## As1 Ni1 Ta1 in Pnma, no. 62
r2SCAN meta-GGA results
mean Bader charge on tantalum atoms: 1.16 e
mean Bader charge on nickel atoms: -0.23 e
mean Bader charge on arsenic atoms: -0.92 e

## Ca2 Nb1 O6 Yb1 in Pc, no. 7
r2SCAN meta-GGA results
magnitude of ms(Yb) with SOC: 0.85 μB
net spin magnetic moment including spin–orbit interaction: 0.92 μB per formula unit